Compound, Space group, System, Functional, Mean distance from the Sn site to its 6 nearest neighbours [Å]
hafnium tin oxide HfSn2O6, Cm, -, r²SCAN, 2.073
tin zinc oxide Sn2ZnO3, P21/m, -, GGA-PBEsol, 2.653
ordered Ge0.75Sn0.25O2, P2/m, -, r²SCAN, 2.033
lithium magnesium tin selenide Li2MgSnSe4, P2/m, -, r²SCAN, 2.716
Sn7S3Se4, R3m, at the lattice parameters of Pb7S3Se4, GGA-PBEsol, 3.008
SnPtS2Se2, Cm, -, rev-vdW-DF2, 2.653
HfSn3O8, P2/m, -, r²SCAN, 2.067
Sn3SSe2, C2/m, -, r²SCAN, 2.976
SnSbTe3, P21/m, -, r²SCAN+rVV10, 3.063
Sn3TeS3Se2, Cm, -, r²SCAN+D3(BJ), 2.683
Sn6S5Te, C2/m, -, r²SCAN, 2.972
Sn4S2SeTe, C2/m, -, r²SCAN, 3.005
HfSnO4, P2/c, -, r²SCAN, 2.072
In2SnCl2Br2, C2/m, -, rVV10, 2.908
SnWS2Se2, Cm, -, r²SCAN+rVV10, 2.732